First-principles data

r2SCAN+rVV10 shifted to the HSE06 gap predicts that Cl6 Na1 Ti1 Tl1 (space group P312) has an index of refraction at 589 nm for light polarized perpendicular to the c-axis of 2.10 and an index of refraction for c-polarized light (589 nm) of 2.15.